Simulation summary

At the HSE06-D3//r2SCAN+rVV10 level, AlEt3 adsorbed on Si(100)-(2×1), with one OH and one H on each dimer, and every OH on the same side of the row (undissociated, 0.85 molecules/nm²) (remark: not checked against measurements; counts from the monomer, though the vapour can be largely dimers) shows an adsorption energy, defined as E(adsorbate/surface) − E(surface) − E(free adsorbate) of -1.46 eV.
According to RPBE//rev-vdW-DF2, atomic Cl adsorbed on Si-terminated tetragonal MoSi2(112) precovered with 8.1 Cl per nm² (slab area 1.24 × 10⁻¹⁴ cm² per cell) (remark: the same calculation in rev-vdW-DF2 missed its lab check on clean surfaces; the surface itself rearranges; the layer has a lower arrangement that the search missed; may include a further rebuilding of the surface) has an energy of adsorption (negative = exothermic) of -1.74 eV and an adsorption energy difference from the bare surface (positive if weaker) of 1.72 eV.
According to r2SCAN+rVV10, Hf(NEtMe)4 adsorbed on amorphous HfO2 with 6.7 OH per nm² (coverage 0.42 per nm², intact) (remark: not checked against measurements; partly dissociated, with a bond stretched by over 18%; one small patch, and a learned potential made the glass; at best metastable, as a reacted form is lower in r2SCAN+rVV10) has an adsorption energy, defined as E(adsorbate/surface) − E(surface) − E(free adsorbate) of -1.95 eV.
At the rev-vdW-DF2//r2SCAN+rVV10 level, RuO₄ bound to hydroxylated α-Al₂O₃(0001), areal density of bridging OH 15.3/nm² (undissociated, 0.73 molecules/nm²) (remark: not checked against measurements; the gap nearly closes, so it's sensitive to the cell and method) shows an adsorption energy, defined as E(adsorbate/surface) − E(surface) − E(free adsorbate) of -0.50 eV.
According to r2SCAN+rVV10//rev-vdW-DF2, Ni(tmeda)Cl2 adsorbed on Al/Ni-terminated NiAl(110) (tmeda: tetramethylethylenediamine) (remark: the same calculation in rev-vdW-DF2 missed its lab check; may be bound too weakly, as this method favours another spin) has an energy of adsorption (negative = exothermic) of -1.44 eV and a formation energy with Ni(s), CH₄(g), NH₃(g), HCl(g) and H₂(g) as reference species of 3.63 eV.
According to RPBE-D3//r2SCAN+rVV10, C₂H₆ adsorbed on β-Si₃N₄(0001) carrying 6.0 F atoms and 6.0 NH groups per square nanometre (undissociated, 0.67 molecules/nm²) (remark: not checked against measurements) has an adsorption energy, defined as E(adsorbate/surface) − E(surface) − E(free adsorbate) of -0.27 eV.
According to RPBE-D3//r2SCAN+rVV10, XeF2 adsorbed on hydroxylated wurtzite ZnO(10-10), with 3.0 terminal OH, 3.0 bridging OH and 3.0 H2O per nm² (coverage 0.75 per nm², intact) (remark: not checked against measurements; at best metastable, as a reacted form is lower in r2SCAN+rVV10) has an adsorption energy, defined as E(adsorbate/surface) − E(surface) − E(free adsorbate) of -0.36 eV.
According to rev-vdW-DF2, SiH3Cl adsorbed on Si-terminated NiSi2(111) precovered with 2.6 dmap per nm² (1.54 nm² cell, dmap: 1-dimethylamino-2-propoxide) (remark: this method missed its lab check on clean surfaces; an adsorbed state may be short-lived) has an energy of adsorption (negative = exothermic) of -0.51 eV.
At the HSE06-D3//r2SCAN+rVV10 level, the TMIn precursor adsorbed on a bare (111)-oriented Cu₂O substrate (undissociated, 0.81 molecules/nm²) (remark: not checked against measurements; partly dissociated, with a bond stretched by over 18%; the surface is metastable, as it has a lower form) shows an adsorption energy, defined as E(adsorbate/surface) − E(surface) − E(free adsorbate) of -2.30 eV.
According to optB88-vdW//rev-vdW-DF2, SiH3OC(CH3)(CHC(CH3)(O)) adsorbed on Sc/Si-terminated ScSi(010) (axes c < a < b) (remark: the same calculation in rev-vdW-DF2 missed its lab check; the program warned about an electronic state; a lower, chelated state may have been missed) has an energy of adsorption (negative = exothermic) of -3.61 eV and a formation energy (gas-phase reference states: CH₄, H₂O, SiH₄, H₂) of 1.39 eV.
According to rev-vdW-DF2, aniline adsorbed on clean Pt(111) (undissociated, 0.94 molecules/nm²) (remark: the same calculation in r2SCAN+rVV10 missed its lab check) has an adsorption energy, defined as E(adsorbate/surface) − E(surface) − E(free adsorbate) of -2.25 eV.
At the RPBE-D3//r2SCAN+rVV10 level, CF₂/OH:4H-SiC(0001), with each top-layer Si bonded to a single OH (undissociated, 1.02 molecules/nm²) (remark: not checked against measurements; an idealized termination; at best metastable, as a reacted form is lower in r2SCAN+rVV10) shows an adsorption energy, defined as E(adsorbate/surface) − E(surface) − E(free adsorbate) of -0.17 eV.
At the RPA@PBEsol//r2SCAN+rVV10 level, WF₆ on an otherwise clean Mo(110) surface (undissociated, 0.89 molecules/nm²) (remark: not checked against measurements; partly dissociated, with a bond stretched by over 18%; at best metastable, as a reacted form is lower in r2SCAN+rVV10) shows an adsorption energy, defined as E(adsorbate/surface) − E(surface) − E(free adsorbate) of -2.39 eV.
According to RPBE-D3//r2SCAN+rVV10, Zr(NMe2)4 adsorbed on a free monolayer of MoS2 (undissociated, 0.72 molecules/nm²) (remark: not checked against measurements) has an adsorption energy, defined as E(adsorbate/surface) − E(surface) − E(free adsorbate) of -0.85 eV.
At the RPA@PBEsol//r2SCAN+rVV10 level, NH₂ on TiN(111) with surface NH groups at full coverage in the next nitrogen lattice positions (undissociated, 1.08 molecules/nm²) (remark: not checked against measurements; an idealized termination; at best metastable, as a reacted form is lower in r2SCAN+rVV10; a bond of the surface opens) shows an adsorption energy, defined as E(adsorbate/surface) − E(surface) − E(free adsorbate) of -1.40 eV.
At the rev-vdW-DF2 level, phenol adsorbed on bare W(110) (undissociated, 0.88 molecules/nm²) (remark: the same calculation in r2SCAN+rVV10 missed its lab check) shows an adsorption energy, defined as E(adsorbate/surface) − E(surface) − E(free adsorbate) of -2.71 eV.